First-principles data

At the r²SCAN shifted to the HSE06 gap level, CeTh2O6 (No. 164) shows a direct absorption onset at α = 1 μm⁻¹ of 3.67 eV, a computed blueshift of the absorption onset from the bandgap of 0.13 eV, a direct absorption onset at α = 10 μm⁻¹ of 3.78 eV, an α_dir(589 nm) of 0.00 per μm and an ideal solar cell efficiency η (thickness L = 0.5 μm, direct absorption) of 0.7 %.

According to r²SCAN+rVV10 shifted to the HSE06 gap, CsAgIn2Cl8 (No. 148) has a direct absorption onset at α = 1 μm⁻¹ of 4.43 eV, a computed blueshift of the absorption onset from the bandgap of 0.55 eV, a direct absorption onset at α = 10 μm⁻¹ of 4.83 eV, an α_dir(589 nm) of 0.00 per μm and an ideal solar cell efficiency η (thickness L = 0.5 μm, direct absorption) of 0.0 %.

At the r²SCAN+rVV10 shifted to the HSE06 gap level, C16H16N4OS (No. 2) shows a direct absorption onset at α = 1 μm⁻¹ of 3.30 eV, a computed blueshift of the absorption onset from the bandgap of 0.12 eV, a direct absorption onset at α = 10 μm⁻¹ of 3.35 eV, an α_dir(589 nm) of 0.00 per μm and an ideal solar cell efficiency η (thickness L = 0.5 μm, direct absorption) of 2.3 %.

At the r²SCAN+rVV10 shifted to the HSE06 gap level, C14H16N2O6Zn (No. 2) shows a direct absorption onset at α = 1 μm⁻¹ of 4.84 eV, a computed blueshift of the absorption onset from the bandgap of 0.50 eV, a direct absorption onset at α = 10 μm⁻¹ of 5.28 eV, an α_dir(589 nm) of 0.00 per μm and an ideal solar cell efficiency η (thickness L = 0.5 μm, direct absorption) of 0.0 %.

According to r²SCAN+rVV10 shifted to the HSE06 gap, RbBiZnS3 (No. 11) has a direct absorption onset at α = 1 μm⁻¹ of 3.02 eV, a computed blueshift of the absorption onset from the bandgap of 0.29 eV, a direct absorption onset at α = 10 μm⁻¹ of 3.56 eV, an α_dir(589 nm) of 0.00 per μm and an ideal solar cell efficiency η (thickness L = 0.5 μm, direct absorption) of 3.9 %.

At the r²SCAN shifted to the HSE06 gap level, pseudowollastonite-type SrGeO3 (C2/c) shows a direct absorption onset at α = 1 μm⁻¹ of 5.53 eV, a computed blueshift of the absorption onset from the bandgap of 0.25 eV, a direct absorption onset at α = 10 μm⁻¹ of 6.27 eV, an α_dir(589 nm) of 0.00 per μm and an ideal solar cell efficiency η (thickness L = 0.5 μm, direct absorption) of 0.0 %.

According to r²SCAN+U shifted to the HSE06 gap, MnVF5 (No. 15) has a direct absorption onset at α = 1 μm⁻¹ of 4.56 eV, a computed blueshift of the absorption onset from the bandgap of 1.11 eV, a direct absorption onset at α = 10 μm⁻¹ of 5.63 eV, an α_dir(589 nm) of 0.00 per μm and an ideal solar cell efficiency η (thickness L = 0.5 μm, direct absorption) of 0.3 %.

According to r²SCAN shifted to the HSE06 gap, PbTi3O7 (P21/m) has a direct absorption onset at α = 1 μm⁻¹ of 3.73 eV, a computed blueshift of the absorption onset from the bandgap of 0.42 eV, a direct absorption onset at α = 10 μm⁻¹ of 4.31 eV, an α_dir(589 nm) of 0.00 per μm and an ideal solar cell efficiency η (thickness L = 0.5 μm, direct absorption) of 0.3 %.

At the r²SCAN shifted to the HSE06 gap level, RaY2F8 (No. 12) shows a direct absorption onset at α = 1 μm⁻¹ of 9.57 eV, a computed blueshift of the absorption onset from the bandgap of 0.21 eV, a direct absorption onset at α = 10 μm⁻¹ of 10.43 eV, an α_dir(589 nm) of 0.00 per μm and an ideal solar cell efficiency η (thickness L = 0.5 μm, direct absorption) of 0.0 %.

At the r²SCAN shifted to the HSE06 gap level, Bi6MgO8(SO4)2 (C2) shows a direct absorption onset at α = 1 μm⁻¹ of 4.37 eV, a computed blueshift of the absorption onset from the bandgap of 0.06 eV, a direct absorption onset at α = 10 μm⁻¹ of 5.11 eV, an α_dir(589 nm) of 0.00 per μm and an ideal solar cell efficiency η (thickness L = 0.5 μm, direct absorption) of 0.0 %.

According to r²SCAN+rVV10 shifted to the HSE06 gap, K2PuCl6 (No. 2) has a direct absorption onset at α = 1 μm⁻¹ of 3.03 eV, a computed blueshift of the absorption onset from the bandgap of 0.11 eV, a direct absorption onset at α = 10 μm⁻¹ of 4.38 eV, an α_dir(589 nm) of 0.00 per μm and an ideal solar cell efficiency η (thickness L = 0.5 μm, direct absorption) of 2.5 %.

According to r²SCAN+rVV10 shifted to the HSE06 gap, GdSbI6 (No. 5) has a direct absorption onset at α = 1 μm⁻¹ of 3.21 eV, a computed blueshift of the absorption onset from the bandgap of 0.21 eV, a direct absorption onset at α = 10 μm⁻¹ of 3.60 eV, an α_dir(589 nm) of 0.00 per μm and an ideal solar cell efficiency η (thickness L = 0.5 μm, direct absorption) of 2.6 %.

At the r²SCAN shifted to the HSE06 gap level, PmDyV2O8 (No. 119) (remark: 4f levels left out) shows a direct absorption onset at α = 1 μm⁻¹ of 4.81 eV, a computed blueshift of the absorption onset from the bandgap of 0.31 eV, a direct absorption onset at α = 10 μm⁻¹ of 5.23 eV, an α_dir(589 nm) of 0.00 per μm and an ideal solar cell efficiency η (thickness L = 0.5 μm, direct absorption) of 0.0 %.

According to r²SCAN shifted to the HSE06 gap, Cu2CdB2O6 (No. 14) has a direct absorption onset at α = 1 μm⁻¹ of 3.64 eV, a computed blueshift of the absorption onset from the bandgap of 0.01 eV, a direct absorption onset at α = 10 μm⁻¹ of 3.69 eV, an α_dir(589 nm) of 0.00 per μm and an ideal solar cell efficiency η (thickness L = 0.5 μm, direct absorption) of 0.7 %.

At the r²SCAN+rVV10 shifted to the HSE06 gap level, C14N4Cl4F6 (No. 2) shows a direct absorption onset at α = 1 μm⁻¹ of 2.92 eV, a computed blueshift of the absorption onset from the bandgap of 0.19 eV, a direct absorption onset at α = 10 μm⁻¹ of 3.05 eV, an α_dir(589 nm) of 0.00 per μm and an ideal solar cell efficiency η (thickness L = 0.5 μm, direct absorption) of 4.5 %.

At the r²SCAN+rVV10 shifted to the HSE06 gap level, C12H17N4O6P (No. 31) shows a direct absorption onset at α = 1 μm⁻¹ of 4.45 eV, a computed blueshift of the absorption onset from the bandgap of 0.36 eV, a direct absorption onset at α = 10 μm⁻¹ of 4.72 eV, an α_dir(589 nm) of 0.00 per μm and an ideal solar cell efficiency η (thickness L = 0.5 μm, direct absorption) of 0.0 %.

According to r²SCAN+U shifted to the HSE06 gap, MnGe2F6 (No. 14) has a direct absorption onset at α = 1 μm⁻¹ of 5.33 eV, a computed blueshift of the absorption onset from the bandgap of 0.13 eV, a direct absorption onset at α = 10 μm⁻¹ of 5.70 eV, an α_dir(589 nm) of 0.00 per μm and an ideal solar cell efficiency η (thickness L = 0.5 μm, direct absorption) of 0.0 %.

According to r²SCAN shifted to the HSE06 gap, KCa2PuO6 (R3) has a direct absorption onset at α = 1 μm⁻¹ of 3.47 eV, a computed blueshift of the absorption onset from the bandgap of 0.02 eV, a direct absorption onset at α = 10 μm⁻¹ of 3.54 eV, an α_dir(589 nm) of 0.00 per μm and an ideal solar cell efficiency η (thickness L = 0.5 μm, direct absorption) of 1.4 %.

At the r²SCAN+U shifted to the HSE06 gap level, Na3Li3CoCl8 (No. 166) shows a direct absorption onset at α = 1 μm⁻¹ of 5.12 eV, a computed blueshift of the absorption onset from the bandgap of 0.60 eV, a direct absorption onset at α = 10 μm⁻¹ of 5.85 eV, an α_dir(589 nm) of 0.00 per μm and an ideal solar cell efficiency η (thickness L = 0.5 μm, direct absorption) of 0.0 %.

At the r²SCAN+U+rVV10 shifted to the HSE06 gap level, KTlV2Br8 (No. 148) shows a direct absorption onset at α = 1 μm⁻¹ of 3.30 eV, a computed blueshift of the absorption onset from the bandgap of 0.00 eV, a direct absorption onset at α = 10 μm⁻¹ of 3.36 eV, an α_dir(589 nm) of 0.00 per μm and an ideal solar cell efficiency η (thickness L = 0.5 μm, direct absorption) of 1.6 %.

According to r²SCAN+rVV10 shifted to the HSE06 gap, CsScSiS4 (P21/m) has a direct absorption onset at α = 1 μm⁻¹ of 3.20 eV, a computed blueshift of the absorption onset from the bandgap of 0.19 eV, a direct absorption onset at α = 10 μm⁻¹ of 3.99 eV, an α_dir(589 nm) of 0.00 per μm and an ideal solar cell efficiency η (thickness L = 0.5 μm, direct absorption) of 2.4 %.

At the r²SCAN shifted to the HSE06 gap level, LiBaScF6 (No. 163) shows a direct absorption onset at α = 1 μm⁻¹ of 9.46 eV, a computed blueshift of the absorption onset from the bandgap of 0.02 eV, a direct absorption onset at α = 10 μm⁻¹ of 9.58 eV, an α_dir(589 nm) of 0.00 per μm and an ideal solar cell efficiency η (thickness L = 0.5 μm, direct absorption) of 0.0 %.

According to r²SCAN+U shifted to the HSE06 gap, inverse spinel NiGa2O4 (No. 74) has a direct absorption onset at α = 1 μm⁻¹ of 4.48 eV, a computed blueshift of the absorption onset from the bandgap of 1.36 eV, a direct absorption onset at α = 10 μm⁻¹ of 5.11 eV, an α_dir(589 nm) of 0.00 per μm and an ideal solar cell efficiency η (thickness L = 0.5 μm, direct absorption) of 0.2 %.

At the r²SCAN+rVV10 shifted to the HSE06 gap level, RbGaZrBr6 (P-31c) shows a direct absorption onset at α = 1 μm⁻¹ of 2.94 eV, a computed blueshift of the absorption onset from the bandgap of 0.02 eV, a direct absorption onset at α = 10 μm⁻¹ of 2.94 eV, an α_dir(589 nm) of 0.00 per μm and an ideal solar cell efficiency η (thickness L = 0.5 μm, direct absorption) of 3.9 %.